## cubic ZnTe
HSEsol results
magnetic moment per atom: 0.0 μB per atom

## calcium gallium arsenide (Ca3GaAs3) (space group Pnma), (100) slab
r2SCAN results
γ_surf: 0.5 J/m^2

## MgGeTeO6 (space group P-31c)
HSE06 results
calculated smallest direct band-gap energy Eg,dir: 4.83 eV
calculated band gap in the presence of spin-orbit coupling: 4.73 eV

## Co8Ni8Si32Cl (space group P4/mmm), no spin
r2SCAN results
cell volume per atom: 13 Å³ per atom